Computed values

We ran DFT (r2SCAN) on the (01-18) facet of Ca3Zn4ON4 in R-3m and found that its surface energy is 0.91 J/m2.
We ran DFT (r2SCAN) on the (0001) facet of BaLaY3Si3O13 in P-3 (remark: may be polar) and found that its surface energy is 1.39 J/m2.
When the (302) facet of Cu2ZnGaAlSe5 in P1 is calculated with DFT (r2SCAN), the surface energy is 0.49 J/m2.
When the (010) facet of Sc3Hf4N8 in C2/m is calculated with DFT (r2SCAN), the surface energy is 1.38 J/m2.
We ran DFT (r2SCAN) on the (100) facet of ScZn3 in Pm-3m and found that its surface energy is 1.13 J/m2.
When the (211) surface of MgCrRhS4 in Imma is calculated with DFT (r2SCAN) (remark: may be polar), the surface energy is 0.98 J/m2.
When the (101) surface of ZnCoS2 in P-4m2 is calculated with DFT (r2SCAN) (remark: may be polar), the surface energy is 1.02 J/m2.
We ran r2SCAN+rVV10 on the (021) surface of Cs2TeSeS in Cc and found that its surface energy is 0.29 J/m2.